DFT results

Compound & Symmetry & System & Theory & Electron affinity (EA) [eV] \\
\hline
BeCdHgTe3 & No. 8 & (010)-oriented surface, 8.7 Å thick film & r2SCAN & 3.65 \\